We ran DFT (PBEsol) on tetragonal Ag4Cu3AuSb4 [I-42m] and found that its polycrystalline longitudinal sound velocity is 3.552 km/s, its aggregate shear-wave velocity VS is 1.398 km/s and its Debye temperature derived from elastic moduli is 177.3 K.
We ran DFT (PBEsol) on monoclinic ordered TaZr0.75Ti0.25Si [C2/m] and found that its polycrystalline longitudinal sound velocity is 5.155 km/s, its aggregate shear-wave velocity VS is 2.597 km/s and its Debye temperature derived from elastic moduli is 339.1 K.
We ran DFT (PBEsol) on orthorhombic Ca2NiAuIn4 [Amm2] and found that its polycrystalline longitudinal sound velocity is 3.815 km/s, its aggregate shear-wave velocity VS is 2.087 km/s and its Debye temperature derived from elastic moduli is 247.4 K.
We ran DFT (PBEsol) on orthorhombic Fe5Ge [Cmmm] (remark: doubtful: it relaxed to a cell whose proportions differ from the given one's by over 8%) and found that its polycrystalline longitudinal sound velocity is 5.795 km/s, its aggregate shear-wave velocity VS is 3.060 km/s and its Debye temperature derived from elastic moduli is 457.5 K.
We ran DFT (PBEsol) on cubic ordered Mg1.75Zn0.25Si [P-43m] and found that its polycrystalline longitudinal sound velocity is 6.864 km/s, its aggregate shear-wave velocity VS is 4.119 km/s and its Debye temperature derived from elastic moduli is 496.0 K.
We ran DFT (PBEsol) on CaCdCu4O6 [Pmm2] and found that its polycrystalline longitudinal sound velocity is 4.447 km/s, its aggregate shear-wave velocity VS is 2.182 km/s and its Debye temperature derived from elastic moduli is 319.4 K.
We ran MACE-MPA-0 (machine-learned potential) on cubic Sr2LaFeO6 [Fm-3m] (remark: not the ground state) and found that its polycrystalline longitudinal sound velocity is 5.557 km/s, its aggregate shear-wave velocity VS is 2.693 km/s and its Debye temperature derived from elastic moduli is 369.2 K.
When tetragonal Ta2CoRu5 [I4/mmm] is calculated with DFT (PBEsol), the polycrystalline longitudinal sound velocity is 5.904 km/s, the aggregate shear-wave velocity VS is 3.156 km/s and the Debye temperature derived from elastic moduli is 436.3 K.